Calculated properties

[optPBE-vdW] RuFe2AlC in P4/mmm: atomic volume = 11.6 Å^3/atom